{"compound": "surface reaction SiF₂I₂_ads → SiF₂I_ads + I_ads on tetragonal MoSi₂(110) terminated by both Mo and Si atoms", "method": "RPBE//rev-vdW-DF2", "remark": "not checked against measurements", "reaction energy (each species adsorbed separately) [eV]": -1.15}
{"compound": "surface reaction AlH₃I* + ZrI₃* → ZrHI₃* + AlH₂I* on Al-terminated D0_23-ZrAl₃(110)", "method": "optB88-vdW//rev-vdW-DF2", "remark": "this method puts whole depositions too far uphill", "reaction energy (each species adsorbed separately) [eV]": -0.68}
{"compound": "the reaction AlH(Cp)* → AlH* + (Cp)* on Al/Cu-terminated θ-CuAl2(101)", "method": "optB88-vdW//rev-vdW-DF2", "remark": "this method puts whole depositions too far uphill", "reaction energy (each species adsorbed separately) [eV]": 0.28}
{"compound": "dissociation of adsorbed cyclo[CCH₂CH₂CHCHCHCH₂CH] into cyclo[CCH₂CH₂CCHCH₂CHCH]* and H* on Ir(100)", "method": "rev-vdW-DF2", "remark": "not checked against measurements", "reaction energy (each species adsorbed separately) [eV]": -0.36}
{"compound": "the reaction SiH3CH3* → CH3* + SiH3* on Si-terminated tetragonal WSi2(112) precovered with 4.8 CH3 per nm²", "system": "1.24 nm² cell", "method": "rev-vdW-DF2", "remark": "not checked against measurements", "reaction energy (each species adsorbed separately) [eV]": 0.77}
{"compound": "surface reaction Zn(C₂H₅)₂F(ads) + WOF₃(ads) → WO(C₂H₅)F₃(ads) + Zn(C₂H₅)F(ads) on W(110)", "method": "rev-vdW-DF2", "remark": "this method puts whole depositions too far uphill; an adsorbate has partly split", "reaction energy (each species adsorbed separately) [eV]": 0.12}
{"compound": "the reaction AlH(Me-amd)* → AlH* + Me-amd* on Al-terminated Ni2Al3(10-11)", "system": "Me-amd: N,N'-dimethylacetamidinate", "method": "optB88-vdW//rev-vdW-DF2", "remark": "this method puts whole depositions too far uphill", "reaction energy (each species adsorbed separately) [eV]": -0.01}
{"compound": "hydroxylated bixbyite In2O3(111), with 3.4 bridging OH per nm²", "system": "reaction O-H* + SiH2Cl2 → O-SiH2Cl* + HCl (first ligand exchange), 1.78 nm² cell", "method": "rev-vdW-DF2//r²SCAN+rVV10", "remark": "not checked against measurements", "reaction energy (from the separated reactants to the separated products, at the best site found) [eV]": -0.59}
{"compound": "Si(100)-(2×1), with one F on each dimer atom", "system": "etch step (*Si)SiF3 + Cl(g) → *Si• + SiClF3(g) (Cl• breaking the last Si-Si back bond; once the site has reacted with 2 F2), 1.18 nm² cell", "method": "HSE06-D3(BJ)//r²SCAN+rVV10 with a CCSD(T) cluster correction", "remark": "not checked against measurements; its electronic state is in doubt; without the halogen atom's spin-orbit coupling", "reaction energy (from the separated reactants to the adsorbed products, before desorption) [eV]": -2.77}
{"compound": "reaction Hf(NH3)CpCl* → HfCpCl* + NH3* on Hf/N-terminated HfN(100)", "method": "r²SCAN+rVV10//rev-vdW-DF2", "remark": "this method puts whole depositions too far uphill", "reaction energy (each species adsorbed separately) [eV]": -0.72}
{"compound": "borophosphosilicate glass (BPSG) with 3 B and 2 P atoms per 14 Si atoms (Si₂₈B₆P₄O₇₅ cell)", "system": "reaction P-O + HCl → P-Cl + H-O of one molecule with one P-O bond, one representative bond, r = 1.56 Å, attacked atom P (neighbors O ×4), leaving atom O (neighbors P ×1, Si ×1, bond angle 147°)", "method": "r²SCAN on r²SCAN+rVV10 geometries", "remark": "the same calculation in r2SCAN+rVV10 missed its lab check on reaction energies; the glass is a bond-switching model", "reaction energy (from the free gas and the empty glass, negative if favourable) [eV]": 0.69}
{"compound": "Ru(C₂H₄)Cl(CO)₃* fragmentation step giving RuCl(CO)₃* + C₂H₄* on a RuAl(110) slab with an Al/Ru mixed termination", "method": "r²SCAN+rVV10//rev-vdW-DF2", "remark": "this method puts whole depositions too far uphill; a ligand is bound by another atom than usual; the slab's lower magnetic state isn't used", "reaction energy (each species adsorbed separately) [eV]": -0.35}
{"compound": "amorphous Y2O3", "system": "reaction Y-O + H2 → Y-H + H-O of one molecule with one Y-O bond, at one 2.29 Å bond picked as typical, with the attacked Y bonded to 6 O, and the leaving O to 4 Y at angles of 99°, 114° and 120° to the bond", "method": "rev-vdW-DF2 on r²SCAN+rVV10 geometries", "remark": "the same calculation in r2SCAN+rVV10 missed its lab check on reaction energies; a learned potential made the glass; other bonds change too; the search is unsure in glasses with a metal; the molecule splits at another bond first; the attacked bond doesn't fully break", "reaction energy (from the free gas and the empty glass, negative if favourable) [eV]": 1.12}
{"compound": "AlAs(110) surface without adsorbates", "system": "reaction Mg (adatom) + Al (top layer) → Mg (top layer) + Al (adatom) (an adatom's exchange into the top layer), A = 1.36 nm² per surface cell", "method": "rev-vdW-DF2//r²SCAN+rVV10", "remark": "not checked against measurements", "reaction energy [eV]": 0.15}
{"compound": "pristine β-Ga₂O₃(010)", "system": "etch step *OH + *OH → *O + H2O(g) (H2O forming from OH and a neighbouring OH; once the site has reacted with 2 HF), simulation cell of 1.37 nm²", "method": "rev-vdW-DF2//r²SCAN+rVV10", "remark": "not checked against measurements; other bonds change too; the initial surface may have a lower form; the surface is metastable, as it has a lower form", "reaction energy (to the separated products, at the best site found) [eV]": 2.29}
{"compound": "reaction N2H4* → 2 NH2* on Ru(0001) precovered with 1.3 hfac per nm²", "system": "1.59 nm² cell, hfac: hexafluoroacetylacetonate", "method": "RPBE//rev-vdW-DF2", "remark": "not checked against measurements", "reaction energy (each species adsorbed separately) [eV]": -0.92}
{"compound": "the reaction Si3H8* → SiH3SiH2* + SiH3* on Si-terminated IrSi(011) (axes b < a < c) precovered with 4.4 PF3 per nm²", "system": "1.57 nm² cell", "method": "RPBE//rev-vdW-DF2", "remark": "not checked against measurements; the surface itself rearranges; a bond is so stretched that an adsorbate may be little more than its pieces; an adsorbed state may be short-lived", "reaction energy (each species adsorbed separately) [eV]": 1.28}
{"compound": "bare Si0.5Ge0.5(100), with buckled dimers (p(2×2))", "system": "etch step (*Ge)(*GeF)(*Si)SiF → the surface without it + SiF2(g) (SiF2 leaving, with its neighbour's F; once the site has reacted with 1 F2), 1.22 nm² cell", "method": "rev-vdW-DF2//r²SCAN+rVV10", "remark": "r2SCAN+rVV10 missed its lab check on desorption; for the first to leave a perfect terrace; one random arrangement of the alloy", "reaction energy (to the separated products) [eV]": 2.60, "desorption energy of the gaseous product [eV]": 0.52}
{"compound": "the reaction HI* → H* + I* on Mo(321) precovered with 6.3 I per nm²", "system": "1.11 nm² cell", "method": "optB88-vdW//rev-vdW-DF2", "remark": "not checked against measurements; an adsorbed state may be short-lived", "reaction energy (each species adsorbed separately) [eV]": -1.82}
{"compound": "the reaction Ti(C6H6)* → Ti(cyclo[CCHCHCHCHCH])* + H* on Si/Ti-terminated Ti5Si3(0001)", "method": "optB88-vdW//rev-vdW-DF2", "remark": "this method puts whole depositions too far uphill; the program warned about an electronic state", "reaction energy (each species adsorbed separately) [eV]": -0.66}
{"compound": "(110)-oriented GaSb with a clean surface", "system": "etch step (*Cl)(*SbH)GaCl2 → the surface without it + GaCl3(g) (GaCl3 leaving; once the site has reacted with 3 HCl), surface area of 1.58 nm² per cell", "method": "r²SCAN+rVV10", "remark": "not checked against measurements", "reaction energy (to the separated products) [eV]": 1.43}
{"compound": "loss of one H atom from adsorbed SiH₂(CH₃)₂ to the Ni(111) surface, leaving SiH(CH₃)₂* and H*", "method": "rev-vdW-DF2", "remark": "not checked against measurements", "reaction energy (each species adsorbed separately) [eV]": -1.78}
{"compound": "a-SiOCN (11 at.% H, Si₄₀O₄₀N₁₈C₁₀H₁₄ supercell)", "system": "reaction Si-C + CH3OH → Si-OCH3 + H-C of one molecule with one Si-C bond, one typical site, d(Si–C) = 1.86 Å, ∠Si–C–X = 109°, 110° and 112° to this bond, attacked Si coordination 2 O + 1 N + 1 C, leaving C coordination 2 H + 2 Si", "method": "r²SCAN on r²SCAN+rVV10 geometries", "remark": "the same calculation in r2SCAN+rVV10 missed its lab check on reaction energies; the glass is a bond-switching model; other bonds change too", "reaction energy (from the free gas and the empty glass, negative if favourable) [eV]": 1.77}
{"compound": "*CH₃CHNCH₃ → *CH₃CNCH₃ + *H on NiAl(100) (Al-terminated)", "method": "rev-vdW-DF2", "remark": "not checked against measurements", "reaction energy (each species adsorbed separately) [eV]": -0.19}